Simulation summary

Crystal & Symmetry & Method & Result \\
\hline
In14EuSiTe8Se16 & P1 & r2SCAN+rVV10 & average volume per atom 33.4 Å³/atom \\
GaCoNb4 & Pm & DFT-r2SCAN & formation energy per atom -0.20 eV/atom \\